First-principles data

substrate-free HfO2 film 5 cation layers thick, cut parallel to the (001) plane of the tetragonal P42/nmc crystal, hkl relative to a 3.6 Å × 3.6 Å × 5.2 Å cell, unpassivated by r²SCAN+rVV10 (remark: the same calculation in HSE06 missed its lab check; it may have no barrier to the lower form; only metastable; the k-mesh can miss a band edge) -> ionisation energy (from the bulk band edge, mean of both faces) 8.28 eV
unsupported 2-cation-layer (001) slab cleaved from ferroelectric o-ZrO2 (Pca21), polar axis [001], 2 H2O added to each side of the 27 Å² surface cell, positive and negative refer to the as-cut polarization by HSE06 on r²SCAN+rVV10 geometries (remark: not checked against measurements; the film left that phase as it relaxed, and what it became depends on the search; sensitive to the arrangement of H; the k-mesh can miss a band edge) -> ionisation energy (polarization's positive face) 5.98 eV, ionisation energy (polarization's negative face) 5.98 eV, electron affinity (polarization's positive face) 0.72 eV, electron affinity (polarization's negative face) 0.72 eV, theoretical band gap (counting any surface states) 5.26 eV
a free-standing (101) film of 8 cation layers cut from non-polar orthorhombic (Pbcn) Hf0.5Zr0.5O2, indexed on a 4.9 × 5.7 × 5.2 Å cell, Hf and Zr in alternate planes, bare by one-shot HSE06 on r²SCAN+rVV10 orbitals and geometries (remark: not checked against measurements; it may have no barrier to the lower form; only metastable; the k-mesh can miss a band edge) -> ionisation energy (face with the higher vacuum level) 7.56 eV, ionisation energy (face with the lower vacuum level) 6.64 eV, electron affinity (face with the higher vacuum level) 2.78 eV, electron affinity (face with the lower vacuum level) 1.86 eV, theoretical band gap (counting any surface states) 4.78 eV
free-standing α-PbO2-type (Pbcn) TiO2(001) slab with 6 cation layers, hkl relative to a 4.5 Å × 5.5 Å × 4.9 Å cell, unpassivated by one-shot HSE06 on r²SCAN+rVV10 orbitals and geometries (remark: not checked against measurements; the k-mesh can miss a band edge) -> ionisation energy (mean of both faces) 7.97 eV